* monoclinic Sn5TeS4 (Cc, no. 9), temperature: 600, bands: hse06, carriers: holes, doping: 19: AMSET without the carriers' screening of phonons (r²SCAN's bands fitted to HSE06's, with spin-orbit coupling) AMSET-calculated hole mobility μh at 600 K 8 cm²/(V s), hole drift mobility along the second-best axis at T = 600 K from AMSET 7 cm²/(V s), ratio of POP to total scattering rate for holes in the pristine crystal at T = 600 K 83 %, polar optical phonon scattering rate of holes in the pure crystal at 600 K 174.1 per ps, μp from AMSET at 600 K and 10¹⁹ holes/cm³ 7 cm²/(V s), electrical conductivity σ computed with AMSET for 10¹⁹ cm⁻³ hole doping at 600 K 12 S/cm
* orthorhombic CdZnSb2 (Pca21, no. 29), temperature: 600, bands: hse06, carriers: holes, doping: 19: AMSET without the carriers' screening of phonons (r²SCAN's bands fitted to HSE06's, with spin-orbit coupling) AMSET-calculated hole mobility μh at 600 K 111 cm²/(V s), hole drift mobility along the second-best axis at T = 600 K from AMSET 65 cm²/(V s), ratio of POP to total scattering rate for holes in the pristine crystal at T = 600 K 97 %, polar optical phonon scattering rate of holes in the pure crystal at 600 K 48.9 per ps, μp from AMSET at 600 K and 10¹⁹ holes/cm³ 101 cm²/(V s), electrical conductivity σ computed with AMSET for 10¹⁹ cm⁻³ hole doping at 600 K 162 S/cm
* orthorhombic PbThTe3 (Fddd, no. 70), temperature: 600, bands: hse06, carriers: holes, doping: 19: AMSET without the carriers' screening of phonons (r²SCAN's bands fitted to HSE06's, with spin-orbit coupling) AMSET-calculated hole mobility μh at 600 K 2 cm²/(V s), hole drift mobility along the second-best axis at T = 600 K from AMSET 1 cm²/(V s), ratio of POP to total scattering rate for holes in the pristine crystal at T = 600 K 98 %, polar optical phonon scattering rate of holes in the pure crystal at 600 K 453.8 per ps, μp from AMSET at 600 K and 10¹⁹ holes/cm³ 1 cm²/(V s), electrical conductivity σ computed with AMSET for 10¹⁹ cm⁻³ hole doping at 600 K 2 S/cm
* MgCd2Sb6 (I4122), temperature: 600, bands: hse06, carriers: holes, doping: 19: AMSET without the carriers' screening of phonons (r²SCAN's bands fitted to HSE06's, with spin-orbit coupling) AMSET-calculated hole mobility μh at 600 K 30 cm²/(V s), hole drift mobility along the second-best axis at T = 600 K from AMSET 29 cm²/(V s), ratio of POP to total scattering rate for holes in the pristine crystal at T = 600 K 94 %, polar optical phonon scattering rate of holes in the pure crystal at 600 K 77.2 per ps, μp from AMSET at 600 K and 10¹⁹ holes/cm³ 27 cm²/(V s), electrical conductivity σ computed with AMSET for 10¹⁹ cm⁻³ hole doping at 600 K 43 S/cm